Calculated properties

Compound; Space group; Case; Method; Result
Sc2GeSe; #63; -; r²SCAN; "√⟨v_F²⟩ 3.91 10⁵ m/s; unscreened plasma frequency along a 2.70 eV; plasma frequency ω_p along b 2.26 eV; c-axis plasma frequency 3.37 eV"
V2Mn3Ga; #65; -; r²SCAN; average volume per atom 14 Å³/atom
ZrSnO3; #148; -; r²SCAN; enthalpy of formation -2.7 eV/atom
NbV5; P-3m1; -; r²SCAN; "ρ_calc 6.58 g/cm³; energy above the lowest-energy combination of other phases 27 meV/atom; density of states at the Fermi level 0.79 per eV per atom"
MgZr4N5; #87; -; r²SCAN; magnetic moment per atom 0.0 Bohr magnetons per atom
K2TlGdI6; #14; -; r2SCAN+rVV10; "modulus of rigidity (G) 5 GPa; Young's modulus E 14 GPa"
BaCoO2; #152; -; mBJ; theoretical difference between the lowest direct gap and the fundamental band gap in mBJ 0.00 eV
Y2MnFeO6; #14; temperature: 300, grain: 50; r2SCAN+U; "4-phonon to total scattering rate ratio τ_4ph⁻¹/τ_tot⁻¹ for heat-carrying modes (phonon BTE, r2SCAN+U, 300 K) 5.2 %; r2SCAN+U BTE phonon MFP at 50% thermal conductivity accumulation at 300 K 39.1 nm; normalised phonon thermal conductivity κ_ph/κ_ph,bulk at grain size d = 50 nm and T = 300 K (r2SCAN+U) 59.4 %"